compound & symmetry & case & theory & V/N [Å^3/atom] \\
\hline
cubic Pt3O4 & No. 223 & -0.5% [001] uniaxial strain & PBEsol & 12.4 \\
tetragonal Ga2Cr5Ti & No. 115 & - & PBEsol & 12.3 \\
orthorhombic CdGeAs2 & No. 38 & - & PET-OMAD-S (machine-learned potential) & 25.6 \\
AlB4NP4 & R3m & at 10 GPa & PET-OMat-S (machine-learned potential) & 11.1 \\